amorphous HfO2 surface with an OH density of 6.7 nm⁻², full inhibitor layer of trimethoxy(phenyl)silane (bound by SiPh(OMe)3 + H* → SiC8H11O2* + CH4O), 1.19 nm² supercell, coverage of 2.5 molecules/nm² | r2SCAN+rVV10 (remark: this method missed its lab check on layers' densities and losses; one patch of a glass that a learned potential made; sensitive to the site) | average energy change of the reaction per molecule: -0.93 eV | reaction energy for returning the most weakly bound molecule to the layer: -0.77 eV
a-Si3N4 surface bearing 4.3 NH2 groups and 4.3 NH groups per nm², full inhibitor layer of pivalic acid (bound by tBuCOOH + NH2* → C5H9O2* + NH3), 1.16 nm² supercell, coverage of 3.4 molecules/nm² | ωB97M-V//r2SCAN+rVV10 (remark: r2SCAN+rVV10 missed its lab check on layers' densities and losses; one patch of a glass that a learned potential made; the slab has a lower form) | average energy change of the reaction per molecule: -0.73 eV | reaction energy for returning the most weakly bound molecule to the layer: -0.50 eV
bare Ru(0001), full inhibitor layer of pentanenitrile (bound by BuCN → C5H8N* + ½ H2), 1.57 nm² cell, 2.5 molecules per nm² | r2SCAN+rVV10 (remark: this method missed its lab check on layers' densities and losses) | average energy change of the reaction per molecule: -1.50 eV | reaction energy for returning the most weakly bound molecule to the layer: -1.17 eV
Cu(100) (clean surface), full inhibitor layer of aniline (bound by aniline → C6H6N* + ½ H2), 1.01 nm² supercell, coverage of 3.9 molecules/nm² | optB88-vdW//r2SCAN+rVV10 (remark: r2SCAN+rVV10 missed its lab check on layers' densities and losses) | average energy change of the reaction per molecule: -0.66 eV | reaction energy for returning the most weakly bound molecule to the layer: -0.87 eV
methylated a-SiO2 representing SiOCH, with surface densities of 2.8 nm⁻² for Si-CH3 and 1.4 nm⁻² for OH, full inhibitor layer of ethanol (bound by EtOH → C2H5O* + H*, opening a bond of the surface), 1.45 nm² supercell, coverage of 3.4 molecules/nm² | HSE06-D3(BJ)//r2SCAN+rVV10 (remark: r2SCAN+rVV10 missed its lab check on layers' densities and losses; one patch of a glass that a learned potential made; sensitive to the site; the slab may have a lower form; this layer may not form) | average energy change of the reaction per molecule: -0.80 eV | reaction energy for returning the most weakly bound molecule to the layer: -0.65 eV
Mo(110) (clean surface), full inhibitor layer of pivalic acid (bound by tBuCOOH → C5H9O* + O* + ½ H2), 1.54 nm² supercell, coverage of 2.6 molecules/nm² | rev-vdW-DF2//r2SCAN+rVV10 (remark: r2SCAN+rVV10 missed its lab check on layers' densities and losses; the first product reacted further) | average energy change of the reaction per molecule: -3.75 eV | reaction energy for returning the most weakly bound molecule to the layer: -3.48 eV
W(110) (clean surface), full inhibitor layer of chlorotrimethylsilane (bound by SiMe3Cl → SiC3H9* + Cl*), 1.48 nm² supercell, coverage of 2.0 molecules/nm² | RPBE//r2SCAN+rVV10 (remark: r2SCAN+rVV10 missed its lab check on layers' densities and losses; its electronic state is in doubt) | average energy change of the reaction per molecule: -0.34 eV | reaction energy for returning the most weakly bound molecule to the layer: -0.01 eV
bare TiN(100), full inhibitor layer of butanoic acid (bound by nPrCOOH → C4H7O2* + ½ H2), 1.78 nm² cell, 5.6 molecules per nm² | RPBE//r2SCAN+rVV10 (remark: r2SCAN+rVV10 missed its lab check on layers' densities and losses; its electronic state is in doubt) | average energy change of the reaction per molecule: -1.01 eV | reaction energy for returning the most weakly bound molecule to the layer: 0.37 eV